DFT results

| crystal | case | method | remark | isotropic part of the nitrogen-14 hyperfine tensor [MHz] | nitrogen-14 anisotropic hyperfine parameter (A∥ − a)/2 [MHz] |
|---|---|---|---|---|---|
| β-Si<sub>3</sub>N<sub>4</sub> | Sb substituting for N (Sb<sub>N</sub>), charge -1, spin 1/2, on the N site with 3 Si at a mean 1.74 Å, about Cs symmetry, nucleus: N with 3 Si at 1.71 to 1.73 Å, 4.51 Å from the atom with the most spin, mean of 2 alike | r2SCAN on HSE06 geometries | this charge is never the stable one; in a test radical the isotropic part was over 25% off the all-electron value | 5.41 | 0.33 |